First-principles data

We ran optB88-vdW on CuLaS$_2$ [P3m1, no. 156] (remark: without LO-TO splitting) and found that its top zone-centre optical mode is 316 1/cm.

We ran r²SCAN+D3(BJ) on Al$_2$NP [P3m1, no. 156] and found that its formation energy per atom is -0.82 eV/atom.

We ran HSE06 on Ba$_3$GeS$_3$O$_2$ [Cmm2, no. 35] and found that its conduction-band effective mass is 0.74 mₑ.

When Ag$_3$ZnPt$_4$La$_2$ [C222, no. 21] (+2% biaxial strain in the (100) plane) is calculated with TM, the density of states within about 0.2 eV of the Fermi energy is 0.374 states/eV per atom.

We ran PBEsol+SOC on InNi$_2$ [Fd$\bar{3}$m, no. 227] and found that its density of states within about 0.2 eV of the Fermi energy is 1.300 states/eV per atom.

We ran r²SCAN+D3(BJ) on Sc2S3 [R-3] (at 1 GPa) (remark: without LO-TO splitting) and found that its top zone-centre optical mode is 367 1/cm.

When Cd$_2$Si$_2$P$_3$As [C2, no. 5] (on the lattice of Mg2Si2P3As) is calculated with PBEsol0, the computed smallest valence-to-conduction band gap at the same k-point is 2.293 eV.

We ran PBEsol on Sc2AlP [Cmcm] and found that its formation energy per atom is -0.95 eV/atom.

When tetragonal zircon VBiO$_4$ (+1.6% biaxial strain in the (001) plane) is calculated with HISS, the computed smallest valence-to-conduction band gap at the same k-point is 4.416 eV.

When A-La$_2$O$_3$ (+0.8% biaxial strain in the (10-10) plane) is calculated with rVV10, the energy difference ΔE with respect to the unstrained lattice is 0.742 meV/atom and the average in-plane stress (σ$_{xx}$ + σ$_{yy}$)/2 (tensile > 0) is 0.908 GPa.

We ran PBEsol+SOC on VTaN [P31m, no. 157] (remark: doubtful: it includes the strain energy of another functional's geometry) and found that its formation energy per atom is -1.04 eV/atom.

When InSbTe$_2$Se [P2$_1$/m, no. 11] is calculated with rSCAN (remark: doubtful: it includes the strain energy of another functional's geometry), the formation energy per atom is -0.20 eV/atom.